DFT results

According to PET-MAD-S 1.6 (machine-learned potential), As3 Ga1 In2 (space group Cmc2_1) has a direction-averaged lattice contribution to the thermal conductivity at 300 K of 14.42 W/(m K) and an average lattice thermal conductivity of the isotopically pure crystal at 300 K of 14.47 W/(m K). At the PBEsol+SOC level, Ga3 Gd1 O6 (space group R3) (+2.4% uniaxial deformation along [0001], cell otherwise fixed) shows a highest spin moment of any atom of 6.737 Bohr magnetons and a magnitude of the largest atomic orbital magnetic moment of 0.018 Bohr magnetons. According to HSE06 hybrid DFT, Bi2 Cd1 O6 Pb1 (space group R3) has a theoretical VBM–CBM gap of 3.03 eV. At the GGA-PBEsol level, Fr1 La1 O2 (space group P6_3/mmc) shows an electron band mass of 0.47 m0.